First-principles data

Si(001)-(2×1):Cl surface, apart from the reacting sites, reaction PH3(g) → PH2* + H* (dissociative adsorption) at the two atoms of one dimer (bare Si and bare Si), 2.36 nm² surface cell; HSE06-D3(BJ)//r2SCAN+rVV10 with a ωB97M-V cluster correction (remark: not checked against measurements); precursor-state adsorption energy before reaction (negative = bound) -1.50 eV; energy change on going from the separated reactants to the product -2.60 eV